| formula | space group | functional | V/N [Å3/atom] |
|---|---|---|---|
| CdHgS2 | P3m1 | PBE+D3(BJ) | 26.0 |